Computed values

We ran r2SCAN on Mg4Rh2Ag (space group R-3m) and found that its ρλ along the worst axis is 18.0 ×10⁻¹⁶ Ω m². When Rb2CaCeS4 (space group #10) is calculated with r²SCAN+rVV10 shifted to the HSE06 gap, the RI (long-wavelength limit) is 2.16, the high-frequency relative permittivity is 4.66, the 589 nm refractive index is 2.33, the Δn (long-wavelength limit) is 0.185, the birefringence at a wavelength of 589 nm is 0.280 and the E_onset (direct absorption, α = 1/μm) is 2.55 eV. We ran r2SCAN on Ti3TaGe2C2 (space group #156) and found that its 400–700 nm absorption cross section per volume of a sphere in water in the small-particle limit is 13 μm²/μm³ and its 700–1350 nm absorption cross section per volume of a sphere in water in the small-particle limit is 6.1 μm²/μm³. When TaMoRhPt (space group #47) is calculated with r2SCAN, the Pt 5d orbital occupancy per atom is 8.7 and the platinum 5d band centre (filled states only, Fermi level at zero) is -4.36 eV. We ran r²SCAN+SOC on NaLiGe2F6 (space group #15) and found that its spin splitting ΔEVB is 0.00 meV, its linear spin-splitting coefficient for holes is 0.00 eV Å, its spin splitting ΔCB is 0.00 meV and its spin-splitting coefficient α for conduction electrons is 0.00 eV Å. When 10H-SiC (space group P3m1) is calculated with r²SCAN+SOC, the spin splitting ΔEVB is 0.00 meV and the spin splitting ΔCB is 0.00 meV. When K2Cu2NpS4 (space group #12) is calculated with r2SCAN, the CBM effective mass is 4.10 mₑ. We ran r²SCAN shifted to the HSE06 gap on Rb4IO5 (space group I4) and found that its RI at 589 nm (polarization ⊥ c) is 1.76 and its refractive index for 589 nm light polarised parallel to the c-axis is 1.67. When GaGeF5 (space group #71) is calculated with r2SCAN, the energy above the convex hull is 119 meV per atom, the cohesive energy (E_coh) is 4.06 eV/atom and the D_calc is 3.98 g/cc. When CaRuO4 (space group #141) is calculated with r2SCAN, the unsigned quadrupole coupling constant (QCC) of Ru is 64.1 MHz, the highest-frequency Ru NQR line is 19.2 MHz, the electric field gradient Vzz at O is 9.48 ×10²¹ V/m², the asymmetry parameter η of the O EFG tensor is 0.01, the unsigned quadrupole coupling constant (QCC) of O is 5.87 MHz and the highest-frequency O NQR line is 1.76 MHz. We ran r²SCAN+U shifted to the HSE06 gap on Cs3Mn2Cl2F5 (space group I4/mmm) and found that its RI at 589 nm (polarization ⊥ c) is 1.63 and its refractive index for 589 nm light polarised parallel to the c-axis is 1.64. We ran r2SCAN on MnFe3Al (space group #14) and found that its ρλ along the worst axis is 14.9 ×10⁻¹⁶ Ω m² and its degree of spin polarization of the current is 86 %. When CaBr2·4H2O (space group #2) is calculated with r²SCAN+rVV10, the elastic modulus c24 is -3.0 GPa, the elastic modulus c25 is 1.7 GPa, the elastic modulus c26 is -0.8 GPa, the elastic modulus c34 is -1.5 GPa, the elastic modulus c35 is -1.2 GPa and the elastic modulus c36 is -2.3 GPa. When CaLaZn2Ga2 (space group P-3m1) is calculated with r2SCAN, the electric field gradient Vzz at Ga is 7.40 ×10²¹ V/m², the asymmetry parameter η of the Ga EFG tensor is 0.00, the unsigned quadrupole coupling constant (QCC) of Ga is 30.6 MHz and the highest-frequency Ga NQR line is 15.3 MHz. When TaCo4Pd (space group #216) is calculated with r2SCAN, the ħω_p (intraband, unscreened) is 3.69 eV, the ħω of the lowest plasmon is 9.64 eV, the Q_LSP (−ε′/ε″) at 633 nm is 0.22, the solar absorptance αs (opaque) is 38 %, the light transmittance τv of a 10 nm layer is 20 % and the mean interband ε″ (800–2500 nm) is 54. When KPuO(PO4) (space group #15) is calculated with r2SCAN, the net spin moment is 0.50 Bohr magnetons per atom. We ran r²SCAN+rVV10 on RbTlAg2Cl6 (space group #146) and found that its CBM effective mass is 0.71 mₑ. When Ag3VS4 (space group #31) is calculated with r2SCAN, the m*h,b is 0.71 mₑ, the a-axis hole effective mass is 0.75 mₑ and the hole effective mass along the c axis is 1.4 mₑ. When CsC3ON3 (space group #14) is calculated with r2SCAN, the electron density-of-states effective mass is 16 mₑ, the effective DOS Nc (T = 300 K) is 1.6e+21 cm^-3, the energy distance from the lowest conduction band to the next is 0.00 eV, the hole effective mass mp* is 9.5 mₑ, the valence band DOS mass is 12 mₑ and the valence-band effective DOS at 300 K is 1.1e+21 cm^-3. We ran r²SCAN+rVV10 on Pr2USe5 (space group #62) and found that its mean Bader basin volume V_Bader of Pr is 20.2 Å^3, its mean Bader basin volume V_Bader of U is 20.0 Å^3 and its mean Bader basin volume V_Bader of Se is 29.4 Å^3. When SrSc2(SeO3)4 (space group #2) is calculated with r2SCAN, the B0 is 46 GPa. We ran HSE06 on OsO(PO4) (space group #15) and found that its calculated bandgap is 1.90 eV. When MgV3O8 (space group #14) is calculated with r²SCAN+U, the V 3d orbital occupancy per atom is 2.9, the occupied V 3d band center relative to the valence band maximum is -4.34 eV, the O 2p orbital occupancy per atom is 4.8 and the occupied O 2p band center relative to the valence band maximum is -3.68 eV. When Mg3Zn2Ga9 (space group Immm) is calculated with r2SCAN, the N(EF) is 0.32 per eV per atom.